Computed values

With r²SCAN+rVV10, we obtain for the polar o-phase of ZrO2 (Pca2₁) ((001) film at 0% biaxial strain, single domain, axis 1 the long one and 3 along the polarization as counted from fluorite) a clamped-ion piezoelectric constant e33 of 0.66 C/m², an internal-strain part of the piezoelectric constant e33 of -2.32 C/m² and a clamped-ion elastic constant C33 of 423 GPa. Calculations on an O vacancy with added N near the interface of amorphous Al2O3 on amorphous InGaZnO4 (0.2 Å into the amorphous InGaZnO4 from interface 1) with HSE06 hybrid DFT (remark: one site in one model; a metastable level; the glass itself may hold the carrier; this method missed its lab check) yield a transition level above valence band of amorphous InGaZnO4 (+1/0) of 2.02 eV and a transition level above valence band of amorphous InGaZnO4 (0/-1) of 2.21 eV. With r²SCAN+rVV10//rev-vdW-DF2, we obtain for O adatom on Ru(10-11) (remark: the same calculation in rev-vdW-DF2 missed its lab check) a formation energy (against H2O(g) and H2(g)) of -0.76 eV. Calculations on the reaction O-Hf(NEtMe)3* → O-HfH(NEtMe)2* + MeN=CHMe (β-hydride elimination; following O-H* + Hf(NEtMe)4 → O-Hf(NEtMe)3* + HNEtMe; the grafted Hf is bonded to two O of the surface) on hydroxylated monoclinic HfO2(-111), with 2.3 terminal OH and 2.3 bridging OH per nm² (1.31 nm² cell) with r²SCAN+rVV10 (remark: not checked against measurements) yield a reaction energy (to the separated products) of 2.24 eV, a reaction energy (to the separated products, at the best site found) of 1.97 eV, a reaction energy (to the adsorbed products, before desorption) of 1.71 eV and a desorption energy of the gaseous product of 0.53 eV. With RPBE ΔSCF on r²SCAN+rVV10 geometries, we obtain for an Al atom (bonded to 3 Cl, and to Ir of the surface) of intact adsorbed AlCl3 on clean Ir(111) (coverage 0.98 per nm²) (remark: not checked against measurements) a core-level Al 2p3/2 binding-energy shift (relative to Al bonded to 3 Cl in gaseous AlCl3, after adding the adsorbate-free surface's work function) of -3.55 eV. Calculations on dissociation of H from adsorbed AlH3(N(CH3)3), leaving AlH2(N(CH3)3)* with H* also adsorbed, on the Al/Co-terminated (110) facet of CoAl with harmonic transition-state theory on rev-vdW-DF2 (remark: this method missed its lab check on barriers; it probably has a faster way to split) yield a log10 of the forward rate constant in s⁻¹ (200 °C) of 13.0, a log10 of the forward rate constant in s⁻¹ (300 °C) of 13.1, a log10 of the forward rate constant in s⁻¹ (400 °C) of 13.1, a log10 of the backward rate constant in s⁻¹ (300 °C, per site at unit coverages) of 11.0 and a log10 of the reaction probability per collision from the gas (300 °C) of 0.0. With r2SCAN meta-GGA, we obtain for an O atom (bonded to 2 In and 1 Ga; 3.17 Å from the defect) at an O vacancy (charge 0; the missing O was bonded to 1 In, 2 Ga and 1 Zn; nearest metals Ga at 1.6 Å, In at 1.7 Å, Ga at 2.5 Å, Zn at 2.6 Å and In at 3.8 Å) in amorphous In-Ga-Zn oxide (In:Ga:Zn = 1:2:1) (remark: such values missed their lab check; a learned potential made the glass) a quadrupole coupling C_Q of ¹⁷O of 3.34 MHz and a field-gradient asymmetry η of 0.46. With HSE06 on r²SCAN+rVV10 geometries, we obtain for wurtzite AlN with B on 25% of the cation sites, with the dopants filling whole columns along c (stress-free, Al36B12N48 cell, lowest unconstrained path found for polarization reversal in 48 formula units) (remark: not checked against measurements) a switching barrier of 86.7 meV per formula unit. With CCSD(T)//ωB97X-D3(BJ), we obtain for the gas-phase dissociative ionization e⁻ + ScCl2I → ScClI⁺ + Cl + 2 e⁻ (remark: not checked against measurements) a thermochemical threshold energy at 0 K of 12.24 eV. Calculations on an O atom (bonded to 1 Ga and 2 Zn; 2.67 Å from the defect) at interstitial H (charge -1; as H on metal; nearest metals Zn at 1.6 Å, Zn at 1.9 Å, Ga at 2.2 Å, Ga at 3.0 Å and Ga at 3.1 Å) in a-Ga-Zn-O (cation ratio Ga:Zn = 1:1) with LAK on r²SCAN geometries (remark: such values missed their lab check; a learned potential made the glass; usually not the lowest form at this charge) yield a quadrupole coupling C_Q of ¹⁷O of 5.19 MHz. Calculations on ScIrGe in Pnma (r2SCAN structure, axes b < a < c) with LAK yield a product ρλ of resistivity and mean free path (constant mean free path, along a) of 71.1 ×10⁻¹⁶ Ω m², a product ρλ of resistivity and mean free path (constant mean free path, along b) of 46.0 ×10⁻¹⁶ Ω m², a product ρλ of resistivity and mean free path (constant mean free path, along c) of 43.3 ×10⁻¹⁶ Ω m² and a product ρλ of resistivity and mean free path (constant mean free path, from the conductivity's mean over directions) of 51.0 ×10⁻¹⁶ Ω m². Calculations on the gas-phase oxidative-addition TS for PtCl2(CO)2 + H2O → PtH(OH)Cl2(CO)2 (singlet path) with ωB97X-D3(BJ) yield a magnitude of the imaginary frequency of 1311 cm-1 and a total Hirshfeld charge on the first reactant's atoms of 0.06 e. With LC-ωPBE-D3(BJ)/SMD//B3LYP-D4, we obtain for the reaction with liquid water that breaks the Hf–N bond in a Hf(OH)3-NH2 cluster representing the oxidized surface of hafnium nitride (3 further explicit waters, in pure water, hydrolysis) (remark: this method missed its lab check; the metal has fewer neighbors than in many solids, so may react far more easily than its film; the metal may hold too few waters; ωB97M-V's barriers on metals are below measured ones) a Gibbs energy barrier at 25 °C (largest rise from the reactants or any minimum reached first) of 57.7 kJ/mol and a log10 of the Eyring rate per bond in s⁻¹ (25 °C, in pure water) of 2.7. Calculations on the S–Mn pair (neutral atoms, isolated) (lowest electronic state found) with scalar-relativistic r²SCAN yield a highest occupied orbital energy (1.8 Å apart) of -5.31 eV. Calculations on an interstitial Li atom in alpha-Ge (charge +1, no free-carrier scattering, 1e20 defects/cm³) with r²SCAN + T-matrix and Boltzmann transport (remark: this method missed its lab check on dopants that give free carriers) yield a reduction of the lattice thermal conductivity at 300 K of 10 % and an added thermal resistivity at 300 K of 1.9 m K/kW. With PBEsol ΔSCF on r²SCAN+rVV10 geometries, we obtain for a Si atom (in ClH2Si; bonded to 2 H and Cl, and to 3 Cu of the surface) of reacted SiH3Cl (split into ClH2Si (on Cu) and H (on Cu)) on clean Cu(111) (coverage 1.14 per nm²) (remark: its lab check passed, but had no case like this; other products may be lower) a core-level Si 2p3/2 binding energy (from the Fermi level, calibrated to one measured line) of 100.29 eV.